When an O atom (bonded to 4 In; 3.29 Å from the defect) at interstitial H (charge -1; as a hydroxyl; nearest metals In at 2.6 Å, In at 2.7 Å, In at 2.7 Å, In at 3.0 Å and In at 3.1 Å) in amorphous In-Ga-Zn oxide (In:Ga:Zn = 4:1:1) is calculated with HSE06 on r²SCAN geometries (remark: such values missed their lab check; a learned potential made the glass; it may ionize in a larger cell; metals trap two of the electrons, and in HSE06 such forms are almost never as stable as charge +1; the sign means little, as η is near 1), the ¹⁷O quadrupole coupling C_Q (eQV_zz/h) is 2.51 MHz.
We ran a mean-field microkinetic model on optB88-vdW//rev-vdW-DF2 (worse than guessing on published processes) on thermal ALD of iridium films on the Ir(211) substrate by sequential exposures to [Ir(acac)3] and NH<sub>3</sub> (doses: 10 Pa for 2 s then 100 Pa for 10 s, with 5 s purges, acac: acetylacetonate) (remark: this model missed its lab check; every site acts as a step edge in the model; the model has no sink for the precursor's carbon, so any that stays limits growth; self-limited growth) and found that its net GPC (Ir, 300 °C) is 0.91 atoms/nm² and its net GPC (Ir, 400 °C) is 0.83 atoms/nm².
We ran r²SCAN+rVV10 on the reaction O-InMe(dmp)* + NH3 → O-In(NH2)(dmp)* + CH4 (co-reactant's ligand exchange; following O-H* + InMe2(dmp) → O-InMe(dmp)* + CH4; the grafted In is bonded to one O of the surface; dmp = 3-dimethylaminopropyl) on α-cristobalite SiO2(101) with 4.9 single silanols per nm² (1.63 nm² cell) and found that its ΔZPE‡ relative to the adsorbed pre-reaction complex is -0.12 eV, its ΔE<sub>ZPE</sub> of the TS, referenced to infinitely separated reactants is -0.01 eV and its zero-point energy correction to the adsorption energy before reaction is 0.10 eV.
When a Ca–Zr defect pair (Ca<sub>Y</sub>–Zr<sub>Y</sub>) in cubic Y<sub>2</sub>O<sub>3</sub> (Ia-3) (global-minimum configuration found for each charge state) is calculated with DFT (r2SCAN) (remark: not checked against measurements), the lowest principal value of the force dipole tensor at defect charge q = 0 (positive when it dilates the crystal) is -6.4 eV, the P<sub>2</sub> (q = 0), elastic dipole tensor eigenvalue with P<sub>1</sub> ≤ P<sub>2</sub> ≤ P<sub>3</sub> (positive for expansion) is -5.0 eV and the highest principal component of the elastic dipole tensor, P<sub>max</sub> (charge state 0, positive for expansion of the host) is -3.4 eV.